Computed values

[PBEsol+D3(BJ)] monoclinic Mg₅Se₂STe₂ (space group Cm, No. 8): mean electron effective mass = 0.19 electron masses
[PBEsol] rhombohedral InGa₆P₇ (space group R3m, No. 160) (remark: doubtful): mean electron effective mass = 0.19 electron masses